DFT results

- CoB (space group Pnma), dilute P solute: r2SCAN meta-GGA E$_{sol}$(P_B) 0.66 eV, E$_{sol}$(P_B) at the solubility limit 1.71 eV, relaxation volume of P on the B site 6.4 Å^3, solute–vacancy binding energy of P substituting for B 1.29 eV